Calculated properties

Compound & Space group & Case & Method & Remark & Result \\
\hline
Mg2 N4 Si1 Sn1 & #121 & germanium replacing silicon, site fraction 1/5 & GGA-PBEsol & - & substitution energy E$_{sub}$ 2.3 eV \\
Bi2 Mg1 Te4 & #166 & 2D form, 2-layer stack & PET-OMat-S+D3(BJ) (machine-learned potential) & - & energy of cleavage 0.4 J m⁻² \\
Cd2 Hg2 S3 Se1 & #6 & iodine replacing selenium, site fraction 1/4 & HSE & - & theoretical max. energy gap near E$_F$ 0.898 eV; theoretical electronic gap between occupied and empty levels 0.000 eV \\
Cd1 I2 O2 Pb2 & #12 & 2D form, 2-layer stack & HISS & - & theoretical band gap 3.5 eV \\
B1 Ca2 Rh6 (111) & #225 & thickness t = 14.0 Å & BEEF-vdW & - & mean density of states in a window of roughly ±0.2 eV centred on E$_F$ 0.793 states/eV per atom \\
Co1 Nb2 (101) & #140 & thickness t = 9.6 Å & r²SCAN & - & vacuum work function 4.1 eV \\
orthorhombic antiperovskite Ba$_3$GeO (001) & - & thickness t = 14.9 Å & r2SCAN+D3(BJ) & - & conduction band minimum below the vacuum level 1.4 eV \\
Al4 Co1 Mn1 Rh2 & #107 & - & GGA-PBEsol & - & mean density of states in a window of roughly ±0.4 eV centred on E$_F$ 0.481 states/eV per atom; spin polarisation near the Fermi level -33.30 %; largest on-site spin moment 1.805 μ_B; mixing enthalpy with respect to P4/mmm MnCo$_3$Al$_4$ and P4/mmm MnRh$_3$Al$_4$ 16.74 meV/atom \\
Sr4GeS5 & I4 & neutral S vacancy (5-fold site), 40-atom cell, from the pure elements & mBEEF & doubtful: it includes the strain energy of another functional's geometry & E$_f$ 3.8 eV \\
Ag2 Al1 Pd3 & #12 & neutral silver vacancy (site 3 of 3), supercell of 36 atoms & optB88-vdW & - & mean density of states in a window of roughly ±0.4 eV centred on E$_F$ 0.272 states/eV per atom \\
Al1 Cu7 & #225 & zinc replacing aluminum, site fraction 1/4 & BEEF-vdW & - & substitution energy E$_{sub}$ 0.5 eV \\
Ga2 Pt9 Ta1 & #123 & neutral interstitial nitrogen atom, supercell of 24 atoms & GGA-PBEsol & - & mean density of states in a window of roughly ±0.4 eV centred on E$_F$ 0.449 states/eV per atom \\
RbCrSe2 & R3m & neutral Se vacancy (site 2 of 2), 28-atom cell, from the pure elements & SCAN+rVV10 & doubtful: it includes the strain energy of another functional's geometry & E$_f$ 3.4 eV \\
Ir3 Sn4 & #2 & - & GGA-PBEsol & - & average volume per atom 20 Å³/atom \\
Ag2 Al2 Cu1 & #44 & - & r²SCAN & - & unit cell dimension a 2.933 angstrom; b lattice parameter 3.774 angstrom; unit cell dimension c 13.87 angstrom; volumetric mass density 7.212 g/cm^3; average distance from each atom to its closest neighbor 2.600 angstrom; shortest nearest-neighbor distance 2.567 angstrom \\
Sc4RhPd3 & P4/mmm & - & GGA-PBEsol & - & mean density of states in a window of roughly ±0.2 eV centred on E$_F$ 0.594 states/eV per atom \\
Mn5Fe2Ni3 & P4/mmm & - & GGA-PBEsol & - & average volume per atom 11 Å³/atom \\
As1 S2 Sb2 & #12 & gold replacing antimony (3-fold site), site fraction 1/12 & vdW-DF-cx & doubtful: it includes the strain energy of another functional's geometry & substitution energy E$_{sub}$ 1.9 eV \\
In1 Mg2 N4 Sb1 & #31 & bismuth replacing antimony, site fraction 1/4 & MS1 & doubtful: it includes the strain energy of another functional's geometry & substitution energy E$_{sub}$ 1.9 eV \\
Al1 Cu2 Pt4 Ru1 & #123 & neutral aluminum-on-copper antisite defect (next to 4 Al and 8 Pt), supercell of 32 atoms & r²SCAN & - & mean density of states in a window of roughly ±0.4 eV centred on E$_F$ 0.849 states/eV per atom \\
Al2 Cu1 Hf1 & #123 & vanadium replacing hafnium, site fraction 1/8 & GGA-PBEsol & - & mean density of states in a window of roughly ±0.4 eV centred on E$_F$ 0.388 states/eV per atom \\
KAgC2 & P42/mmc & - & HSE & - & electron effective mass 0.42 m_e \\
Al1 B4 Cr2 V1 & #47 & neutral interstitial nitrogen atom, supercell of 32 atoms & BLYP & - & mean density of states in a window of roughly ±0.4 eV centred on E$_F$ 0.371 states/eV per atom \\
Nb1 Te4 Zr1 & #12 & neutral zirconium-on-niobium antisite defect, supercell of 36 atoms & HSE03 & - & mean density of states in a window of roughly ±0.4 eV centred on E$_F$ 0.438 states/eV per atom \\